DFT results

Compound; Symmetry; Theory; ⟨dNN⟩ (W site, 10-fold coordination) [Å]
W3Ge5As; #5; r2SCAN; 2.739
W3Al2Si4; C2; r2SCAN; 2.660